DFT results

formula; space group; functional; result
aeschynite-type YCrWO₆; -; DFT-HSE06; calculated min. direct gap 3.70 eV
Ba2LaCu2TaO8; P4/mmm; DFT-HSE06; "calculated min. direct gap 3.19 eV; ρ 7.42 g cm⁻³; energy above the convex hull of competing phases -11 meV/atom"
double perovskite Ca₂FeIrO₆; -; r2SCANh; "calculated min. direct gap 1.17 eV; ρ 6.25 g cm⁻³; energy above the convex hull of competing phases 0 meV/atom"
Mg₂Mn₃O₈; P6₃mc; r2SCAN+U; calculated min. direct gap 1.96 eV
RbCu₂S₃; C2/m; r2SCANh; "calculated min. direct gap 1.53 eV; calculated SOC-corrected band gap 1.40 eV; ρ 3.35 g cm⁻³; energy above the convex hull of competing phases 132 meV/atom"
orthorhombic calcium zirconate; Pnma; DFT-HSE06; "calculated min. direct gap 5.64 eV; calculated SOC-corrected band gap 5.63 eV"
CdInAlSe4; I-4; DFT-HSE06; calculated min. direct gap 2.35 eV
perovskite cesium calcium hydride; Pm3̄m; r2SCANh; "calculated min. direct gap 4.31 eV; ρ 3.00 g cm⁻³; energy above the convex hull of competing phases 5 meV/atom"
Cs₂KAsBr₆; Fm3̄m; DFT-HSE06; calculated min. direct gap 3.67 eV
chalcopyrite ZnSiSb₂; -; HSE06+D3; "calculated min. direct gap 1.40 eV; ρ 5.32 g cm⁻³; energy above the convex hull of competing phases 59 meV/atom"
silver zinc tin sulfide (Ag₂ZnSnS₄); I4̄2m; DFT-HSE06; "calculated min. direct gap 1.34 eV; calculated SOC-corrected band gap 1.33 eV"
Sr₂Bi₂Se₅; P3̄m1; DFT-HSE06; calculated min. direct gap 1.41 eV